Crystal & Space group & Theory & Remark & Result \\
\hline
monoclinic CdMgCl₂Br₂ & Cm & r2SCAN+rVV10 & - & m_h* (harmonic average over directions) 1.125 m₀ \\
cubic ordered Cs₀.₂₅Rb₀.₇₅H & Pm3̄m & GGA-PBEsol & - & m_h* (harmonic average over directions) 0.718 m₀; Voigt–Reuss–Hill shear modulus 8.55 GPa; Hill Young's modulus E_H 20.68 GPa; maximum phonon frequency at Γ (simulation cell) 596.7 1/cm; ΔE_mix vs. Fm3̄m CsH and Fm3̄m RbH 9.328 meV atom⁻¹ \\
monoclinic ZnPS₃ & C2/m & BLYP+D3 & - & m_h* (harmonic average over directions) 0.640 m₀ \\
monoclinic SnGeSiN₄ & P2₁/m & GGA-PBE & doubtful & m_h* (harmonic average over directions) 1.697 m₀ \\
trigonal B₆P₅N & P31m & DFT-LDA & - & m_h* (harmonic average over directions) 0.393 m₀ \\
monoclinic MoWTe₂Se₂ & Pm & revTPSS & - & m_h* (harmonic average over directions) 1.403 m₀ \\
rhombohedral ordered Sc₀.₆In₀.₄N & R3̄m & r²SCAN & - & m_h* (harmonic average over directions) 0.423 m₀ \\
rhombohedral ZnMgGeSiO₆ & R3 & GGA-PBE & doubtful & m_h* (harmonic average over directions) 2.872 m₀ \\
monoclinic Zn₂K₉Cs₃Se₈ & Cm & GGA-PBEsol & - & m_h* (harmonic average over directions) 2.464 m₀ \\
tetragonal Li₈PNH₂ & I4̄ & GGA-PBEsol & - & m_h* (harmonic average over directions) 1.675 m₀; Voigt–Reuss–Hill shear modulus 7.99 GPa; Hill Young's modulus E_H 22.34 GPa; maximum phonon frequency at Γ (simulation cell) 893.5 1/cm; ΔE_mix vs. I41/a Li₄NH and I41/a Li₄PH 29.35 meV atom⁻¹; Poisson's ratio from the Hill-averaged bulk and shear moduli 0.398 \\
rhombohedral Ga₂InScO₆ & R3 & r²SCAN & doubtful & m_h* (harmonic average over directions) 1.925 m₀ \\
Li2NbBiO6 & R-3 & GGA-PBE & - & m_h* (harmonic average over directions) 2.127 m₀ \\